{"formula": "NbHfCaRbO6", "sg": "F-43m", "xc": "MACE-MPA-0 (machine-learned potential)", "heat of formation [eV per atom]": -2.97}
{"formula": "FeMoCa2Si2", "sg": "P-4m2", "case": "at p = 1.5 GPa", "xc": "PBEsol", "cell volume per atom [Å3/atom]": 19.1}
{"formula": "B2 RhY", "case": "[001] axis strained uniaxially by -0.75%", "xc": "PBEsol", "theoretical density [g/cm³]": 8.239, "mean nearest-neighbour (NN) spacing [Å]": 2.928, "smallest first-neighbour distance of yttrium [Å]": 2.928, "longest Y–neighbour distance in the first coordination sphere [Å]": 2.928, "average lateral strain [%]": 0.363}
{"formula": "Na2Be2O3", "sg": "P21/c", "case": "+3.38% shear strain between [001] and [010]", "xc": "HSE06@PBE", "calculated band gap [eV]": 6.18}
{"formula": "ZrHfS2TeSe", "sg": "Pm", "case": "under biaxial strain of -2.4% in the (001) plane", "xc": "CHGNet 0.3.0+D3(BJ) (machine-learned potential)", "strain energy per atom [meV/atom]": 3.891, "mean in-plane stress (negative in compression) [GPa]": -1.047}
{"formula": "tin monoxide", "sg": "Pmn21", "case": "[001] axis strained uniaxially by +0.5%", "xc": "PET-OMat-S+D3(BJ) (machine-learned potential)", "strain energy per atom [meV/atom]": 0.002, "uniaxial stress (+ tensile, − compressive) [GPa]": 0.022}
{"formula": "β-silicon nitride", "case": "+4.5% strain along [11-20], no Poisson relaxation", "xc": "PBE", "mean nearest-neighbour (NN) spacing [Å]": 1.764, "smallest first-neighbour distance of silicon [Å]": 1.756, "longest Si–neighbour distance in the first coordination sphere [Å]": 1.788}
{"formula": "AsSbSeTe2", "sg": "Cm", "xc": "PBE+D3(BJ)", "average distance from the As site to its 5 nearest neighbors [Å]": 2.860}